Relaxed structures from a DFT study of W at the coincidence interface of Rh(111) with Ta-terminated WC-type TaN(0001)

They can include metastable forms and reference structures, such as a clean host or a free molecule. Learned potentials proposed many of the starting structures, and made any amorphous part.

A slab (N39Rh96Ta52W, net moment 3.4 μB), relaxed in r2SCAN with the first 42 atoms held:
188
Lattice="10.7495 0 0 -5.3747 9.3093 0 0 0 34.85" pbc="T T F"
N 0.803 2.876 13.643
N 3.677 3.555 13.647
N -1.272 5.027 13.647
N 1.627 5.719 13.626
N 4.501 6.427 13.643
N -0.423 7.855 13.643
N 2.477 8.576 13.647
N 10.725 0.002 13.669
N 2.876 0.699 13.669
N 5.783 1.403 13.678
N 8.663 2.167 13.678
N 6.561 4.279 13.678
N -3.345 7.148 13.669
Ta 4.581 0.181 15.133
Ta 7.5 0.917 15.143
Ta -0.427 1.738 15.133
Ta 2.408 2.373 15.134
Ta 5.281 3.034 15.143
Ta 8.224 3.897 15.143
Ta 0.376 4.587 15.11
Ta 3.234 5.202 15.11
Ta 6.103 5.931 15.133
Ta -1.661 6.716 15.134
Ta 1.272 7.369 15.11
Ta 4.135 8.069 15.134
Ta -3.747 8.822 15.115
Rh 1.627 5.719 17.247
Rh 1.612 1.021 17.314
Rh 0.365 3.272 17.317
Rh 3.107 3.513 17.302
Rh -1.023 5.542 17.302
Rh 4.377 5.85 17.317
Rh 0.139 8.036 17.317
Rh -2.434 8.082 17.314
Rh 2.798 8.104 17.302
Rh 5.704 8.055 17.314
Rh 9.627 0.943 17.37
Rh 4.24 1.18 17.37
Rh 7.139 5.726 17.37
Rh 6.875 1.106 17.512
Rh 8.373 3.261 17.512
Rh 5.757 3.482 17.512
W 1.212 1.183 4.635
Ta 4.553 0.221 6.474
Ta 7.407 0.944 6.505
Ta -0.465 1.667 6.515
Ta 2.471 2.396 6.514
Ta 5.345 3.099 6.506
Ta 8.239 3.804 6.506
Ta 0.377 4.557 6.47
Ta 3.284 5.25 6.501
Ta 6.182 5.957 6.505
Ta -1.675 6.668 6.504
Ta 1.214 7.391 6.504
Ta 4.086 8.083 6.473
Ta -3.739 8.798 6.516
N 0.8 2.853 7.95
N 2.868 0.707 7.952
N 5.762 1.419 7.966
N 8.606 2.154 7.995
N 3.733 3.605 7.992
N 6.588 4.287 7.973
N -1.266 5.005 7.963
N 1.626 5.721 7.96
N 4.519 6.438 7.963
N -3.323 7.101 7.994
N -0.438 7.868 7.963
N 2.454 8.582 7.963
N 5.35 9.301 7.952
Ta 4.518 0.229 9.363
Ta 7.412 0.945 9.375
Ta -0.445 1.664 9.371
Ta 2.459 2.38 9.369
Ta 5.349 3.094 9.375
Ta 8.239 3.81 9.375
Ta 0.388 4.522 9.356
Ta 3.282 5.246 9.367
Ta 6.175 5.956 9.374
Ta -1.678 6.671 9.371
Ta 1.215 7.391 9.366
Ta 4.112 8.111 9.361
Ta -3.746 8.817 9.372
N 2.87 0.704 10.807
N 5.763 1.419 10.813
N 8.654 2.142 10.815
N 0.8 2.855 10.801
N 3.696 3.568 10.807
N 6.585 4.285 10.814
N -1.269 5.004 10.806
N 1.626 5.719 10.797
N 4.52 6.438 10.805
N -3.336 7.149 10.813
N -0.44 7.869 10.805
N 2.459 8.587 10.806
N 5.349 9.303 10.807
Ta 4.528 0.224 12.248
Ta -0.438 1.67 12.248
Ta 2.455 2.373 12.245
Ta 0.384 4.53 12.234
Ta 3.278 5.238 12.236
Ta -1.684 6.675 12.247
Ta 1.219 7.391 12.236
Ta 4.111 8.11 12.245
Ta -3.748 8.823 12.249
Ta 7.422 0.948 12.257
Ta 5.347 3.086 12.257
Ta 8.237 3.814 12.257
Ta 6.167 5.955 12.251
Rh 0.282 0.281 19.592
Rh 2.971 0.305 19.591
Rh 5.609 0.269 19.641
Rh 8.296 0.282 19.634
Rh -1.005 2.584 19.64
Rh 1.675 2.64 19.599
Rh 4.34 2.675 19.634
Rh -2.358 4.904 19.634
Rh 0.321 4.924 19.601
Rh 2.983 4.986 19.601
Rh 5.674 5.008 19.64
Rh -1.056 7.229 19.601
Rh -3.725 7.274 19.592
Rh 1.599 7.261 19.602
Rh 4.284 7.301 19.6
Rh 7.009 2.62 19.703
Rh 0.312 1.832 21.802
Rh 2.988 1.849 21.803
Rh 5.657 1.848 21.83
Rh 8.36 1.835 21.829
Rh -1.031 4.153 21.812
Rh 1.654 4.171 21.798
Rh 4.334 4.198 21.812
Rh 7.02 4.182 21.83
Rh -2.394 6.493 21.803
Rh 0.284 6.489 21.799
Rh 2.976 6.515 21.799
Rh 5.671 6.524 21.802
Rh -3.737 8.828 21.792
Rh -1.072 8.819 21.803
Rh 1.611 8.823 21.812
Rh 4.318 8.832 21.802
Rh 1.645 1.07 24.012
Rh 4.324 1.064 24.011
Rh 7.014 1.067 24.013
Rh 9.712 1.07 24.01
Rh 0.306 3.398 24.007
Rh 2.987 3.4 24.005
Rh 5.67 3.403 24.013
Rh 8.365 3.399 24.013
Rh -1.045 5.724 24.005
Rh 1.641 5.726 23.998
Rh 4.325 5.734 24.007
Rh 7.013 5.734 24.011
Rh 0.293 8.047 24.007
Rh -2.393 8.051 24.012
Rh 2.982 8.054 24.005
Rh 5.672 8.057 24.012
Rh 0.298 0.297 26.194
Rh 2.983 0.294 26.194
Rh 5.67 0.294 26.188
Rh 8.36 0.296 26.187
Rh -1.045 2.623 26.187
Rh 1.643 2.623 26.19
Rh 4.327 2.622 26.187
Rh 7.015 2.624 26.187
Rh 0.297 4.95 26.187
Rh -2.392 4.953 26.187
Rh 2.983 4.952 26.186
Rh 5.67 4.953 26.188
Rh -3.737 7.279 26.194
Rh -1.05 7.276 26.19
Rh 1.638 7.277 26.187
Rh 4.326 7.281 26.19
Rh 0.302 1.849 28.345
Rh 2.99 1.847 28.346
Rh 5.676 1.846 28.342
Rh 8.363 1.848 28.342
Rh -1.043 4.174 28.341
Rh 1.646 4.175 28.34
Rh 4.332 4.175 28.341
Rh 7.018 4.175 28.342
Rh -2.389 6.501 28.346
Rh 0.3 6.501 28.34
Rh 2.987 6.503 28.341
Rh 5.673 6.503 28.345
Rh -3.731 8.83 28.349
Rh -1.043 8.827 28.345
Rh 1.643 8.829 28.341
Rh 4.331 8.832 28.346

A slab (N39Rh96Ta52W, net moment 4.8 μB), relaxed in r2SCAN with the first 42 atoms held:
188
Lattice="10.7495 0 0 -5.3747 9.3093 0 0 0 34.85" pbc="T T F"
N 0.803 2.876 13.643
N 3.677 3.555 13.647
N -1.272 5.027 13.647
N 1.627 5.719 13.626
N 4.501 6.427 13.643
N -0.423 7.855 13.643
N 2.477 8.576 13.647
N 10.725 0.002 13.669
N 2.876 0.699 13.669
N 5.783 1.403 13.678
N 8.663 2.167 13.678
N 6.561 4.279 13.678
N -3.345 7.148 13.669
Ta 4.581 0.181 15.133
Ta 7.5 0.917 15.143
Ta -0.427 1.738 15.133
Ta 2.408 2.373 15.134
Ta 5.281 3.034 15.143
Ta 8.224 3.897 15.143
Ta 0.376 4.587 15.11
Ta 3.234 5.202 15.11
Ta 6.103 5.931 15.133
Ta -1.661 6.716 15.134
Ta 1.272 7.369 15.11
Ta 4.135 8.069 15.134
Ta -3.747 8.822 15.115
Rh 1.627 5.719 17.247
Rh 1.612 1.021 17.314
Rh 0.365 3.272 17.317
Rh 3.107 3.513 17.302
Rh -1.023 5.542 17.302
Rh 4.377 5.85 17.317
Rh 0.139 8.036 17.317
Rh -2.434 8.082 17.314
Rh 2.798 8.104 17.302
Rh 5.704 8.055 17.314
Rh 9.627 0.943 17.37
Rh 4.24 1.18 17.37
Rh 7.139 5.726 17.37
Rh 6.875 1.106 17.512
Rh 8.373 3.261 17.512
Rh 5.757 3.482 17.512
W 3.696 3.563 4.598
Ta 4.514 0.255 6.493
Ta 7.424 0.924 6.499
Ta -0.463 1.665 6.499
Ta 2.453 2.376 6.499
Ta 5.35 3.092 6.5
Ta 8.271 3.822 6.497
Ta 0.412 4.519 6.489
Ta 3.282 5.241 6.495
Ta 6.158 5.939 6.494
Ta -1.681 6.674 6.5
Ta 1.187 7.409 6.493
Ta 4.123 8.124 6.497
Ta -3.751 8.789 6.497
N 2.886 0.673 7.977
N 5.757 1.387 7.98
N 8.661 2.139 7.968
N 0.772 2.876 7.977
N 3.695 3.569 7.975
N 6.607 4.319 7.979
N -1.27 5.003 7.956
N 1.59 5.719 7.971
N 4.555 6.449 7.977
N -3.335 7.152 7.958
N -0.44 7.867 7.956
N 2.453 8.59 7.965
N 5.345 9.296 7.967
Ta 4.523 0.223 9.37
Ta 7.415 0.947 9.371
Ta -0.438 1.664 9.37
Ta 2.453 2.375 9.37
Ta 5.35 3.091 9.374
Ta 8.238 3.811 9.369
Ta 0.381 4.529 9.363
Ta 3.281 5.243 9.365
Ta 6.178 5.96 9.37
Ta -1.682 6.674 9.365
Ta 1.215 7.388 9.361
Ta 4.109 8.105 9.367
Ta -3.745 8.824 9.368
N 2.869 0.703 10.813
N 5.765 1.42 10.815
N 8.656 2.142 10.814
N 0.8 2.855 10.807
N 3.696 3.566 10.805
N 6.586 4.285 10.815
N -1.273 5.005 10.805
N 1.627 5.72 10.798
N 4.522 6.436 10.807
N -3.337 7.151 10.81
N -0.44 7.867 10.804
N 2.458 8.588 10.806
N 5.349 9.302 10.812
Ta -0.439 1.67 12.25
Ta 2.455 2.373 12.245
Ta 0.384 4.53 12.235
Ta 3.279 5.238 12.234
Ta -1.685 6.675 12.245
Ta 1.219 7.391 12.234
Ta 4.111 8.11 12.246
Ta -3.748 8.822 12.25
Ta 4.528 0.224 12.25
Ta 7.423 0.948 12.255
Ta 5.348 3.086 12.254
Ta 8.236 3.814 12.255
Ta 6.167 5.955 12.25
Rh 0.276 0.277 19.592
Rh 2.966 0.302 19.591
Rh 5.603 0.266 19.64
Rh 8.29 0.278 19.634
Rh -1.011 2.58 19.64
Rh 1.669 2.636 19.6
Rh 4.334 2.671 19.633
Rh -2.364 4.9 19.634
Rh 0.315 4.92 19.602
Rh 2.976 4.982 19.601
Rh 5.667 5.004 19.64
Rh -1.062 7.226 19.6
Rh -3.732 7.27 19.592
Rh 1.592 7.257 19.601
Rh 4.277 7.296 19.6
Rh 7.003 2.616 19.703
Rh 0.303 1.826 21.802
Rh 2.979 1.843 21.803
Rh 5.648 1.842 21.829
Rh 8.35 1.829 21.829
Rh -1.041 4.147 21.812
Rh 1.644 4.165 21.799
Rh 4.325 4.192 21.812
Rh 7.011 4.176 21.83
Rh -2.403 6.487 21.803
Rh 0.274 6.483 21.799
Rh 2.967 6.509 21.799
Rh 5.662 6.518 21.802
Rh -3.747 8.822 21.792
Rh -1.081 8.813 21.802
Rh 1.602 8.817 21.812
Rh 4.309 8.826 21.802
Rh 1.634 1.063 24.012
Rh 4.312 1.057 24.011
Rh 7.002 1.06 24.013
Rh 9.701 1.063 24.01
Rh 0.295 3.391 24.007
Rh 2.976 3.393 24.005
Rh 5.659 3.395 24.013
Rh 8.353 3.392 24.013
Rh -1.057 5.717 24.005
Rh 1.629 5.719 23.997
Rh 4.313 5.726 24.007
Rh 7.001 5.727 24.011
Rh -2.404 8.044 24.012
Rh 0.282 8.04 24.007
Rh 2.971 8.047 24.005
Rh 5.66 8.05 24.012
Rh 0.286 0.289 26.194
Rh 2.971 0.286 26.194
Rh 5.657 0.287 26.188
Rh 8.348 0.288 26.187
Rh -1.058 2.615 26.187
Rh 1.631 2.615 26.19
Rh 4.314 2.614 26.187
Rh 7.002 2.616 26.187
Rh -2.405 4.945 26.187
Rh 0.284 4.942 26.187
Rh 2.971 4.944 26.186
Rh 5.657 4.945 26.188
Rh -3.749 7.272 26.194
Rh -1.063 7.268 26.19
Rh 1.626 7.269 26.187
Rh 4.314 7.273 26.189
Rh 0.289 1.842 28.345
Rh 2.978 1.839 28.346
Rh 5.663 1.838 28.341
Rh 8.351 1.841 28.341
Rh -1.055 4.167 28.341
Rh 1.634 4.167 28.34
Rh 4.32 4.168 28.341
Rh 7.005 4.167 28.341
Rh -2.401 6.493 28.345
Rh 0.287 6.493 28.34
Rh 2.974 6.496 28.34
Rh 5.66 6.495 28.345
Rh -3.743 8.822 28.349
Rh -1.055 8.82 28.345
Rh 1.631 8.822 28.341
Rh 4.318 8.824 28.346
